Simulation summary

## wurtzite aluminium nitride (P63mc), (Ge(Al) + Y(Al)) complex, charge 0, spin 1/2, about C1 symmetry, nucleus: N with 2 Al at 1.83 to 1.84 Å, 1 Ge at 1.91 Å and 1 Y at 2.19 Å, 1.91 Å from the atom with the most spin
PBEsol on HSE06 geometries results
remark: this charge is never the stable one
¹⁴N isotropic hyperfine coupling constant: 43.4 MHz
¹⁴N dipolar HFCC A_dip (A∥ = A_iso + 2A_dip): 5.36 MHz
spin density integrated over the atom's Voronoi cell: 0.118 electrons

## h-BN (P63/mmc), O on N's site next to Si on B's site, at the measured lattice, charge +1, spin 1/2, about Cs symmetry, nucleus: N with 3 B at 1.45 to 1.46 Å, 2.91 Å from the atom with the most spin
PBEsol on HSE06 geometries results
¹⁴N isotropic hyperfine coupling constant: 15.3 MHz
¹⁴N dipolar HFCC A_dip (A∥ = A_iso + 2A_dip): 4.91 MHz
C_Q(¹⁴N): 0.37 MHz
spin density integrated over the atom's Voronoi cell: 0.102 electrons

## wurtzite gallium mononitride (P63mc), (Li(Ga) + O(N)) complex, charge +1, spin 1, about C1 symmetry, nucleus: N with 3 Ga at 1.95 Å and 1 Li at 2.31 Å, with the most spin, mean of 2 alike
DD-PBE0 on HSE06 geometries results
¹⁴N isotropic hyperfine coupling constant: 11.2 MHz
¹⁴N dipolar HFCC A_dip (A∥ = A_iso + 2A_dip): 16.4 MHz
C_Q(¹⁴N): 3.94 MHz
spin density integrated over the atom's Voronoi cell: 0.707 electrons